Calculated properties

compound	space group	system	theory	calculated bandgap including spin-orbit coupling (negative if the bands overlap) [eV]
orthorhombic Na2HgSn	Cmcm	temperature: 300, doping: 20	r²SCAN	-0.29